Calculated properties

Within HSE, BaSnAs2 (I4/mcm, #140) is found to have a computed least direct gap of 1.26 eV.

Ti5V4C6 (C2/m, #12) was studied in r²SCAN, where its bulk modulus equals 211 GPa.

AgCuInGaSe4 (I-4, #82) was studied in HSE, where its computed band gap equals 1.03 eV.

Within HSE, AgZn2GaTe4 (I-42m, #121) is found to have a computed band gap of 1.72 eV.